Simulation summary

compound & space group & case & theory & remark & substitutional energy [eV] \\
\hline
TiAgZn3P4 & P-43m & Te substituting for P, 1 in 16 & r²SCAN & - & -0.9 \\
tetragonal V$_2$CN & P4/mmm & boron replacing carbon, substituted fraction x = 1/8 & GGA-PBE & - & 0.1 \\
cadmium telluride (CdTe) & - & mercury replacing cadmium, substituted fraction x = 1/16 & PBEsol+D3 & doubtful: it includes the strain energy of another functional's geometry & 0.5 \\
rhombohedral ordered ScIn$_{0.5}$Ga$_{0.5}$O$_3$ & R3 & tin replacing gallium, substituted fraction x = 1/4 & GGA-PBE & doubtful: it includes the strain energy of another functional's geometry & 2.0 \\